Simulation summary

1. calcium copper gallium germanide Ca2Cu4GaGe3 (P-4m2): r²SCAN interband ε2 (0.5 eV) 57, interband ε2 (0.75 eV) 36, interband ε2 (1 eV) 20, interband ε2 (1.25 eV) 17, interband ε2 (1.5 eV) 16, interband ε2 (2 eV) 12